zinc-blende InP (space group F-43m), interstitial H, charge +1; hybrid DFT (HSE06) (remark: rough, as an atom is too loosely held to be harmonic); H–P stretching force constant for the nearest P atom: 19.3 eV/Å²; H–In stretching force constant for the nearest In atom: 0.6 eV/Å²; radial force constant kr between H and each of the 2nd to 4th closest neighbouring In atoms: 0.0 eV/Å²